amorphous SiO2, one H2O molecule, at one cell's lowest site, centred 1.93 Å from the nearest atom of the undisturbed glass, closest contact H to O 1.65 Å by rev-vdW-DF2 on r²SCAN+rVV10 geometries (remark: not checked against measurements; a learned potential made the glass) => ΔE_sol (free gas → dissolved state, negative if exothermic) -0.38 eV
scandium trialuminide [No. 221], He at a vacancy trap on the Sc sublattice, He with 12 Al in its coordination shell, energy to create the vacancy included, uptake from He gas, Sc removed to a pure Sc reservoir by PBEsol on rescaled r²SCAN geometries (remark: not checked against measurements) => solution energy without ZPE correction 3.15 eV, heat of solution with the ZPE correction calculated in r2SCAN 3.22 eV